DFT results

According to PBEsol+D3(BJ), monoclinic P4SeS5 [Cm] (remark: doubtful: it includes the strain energy of another functional's geometry) has an energy of mixing from P2Se3 and P2S3 in the C2/m structure of 3.203 meV/atom.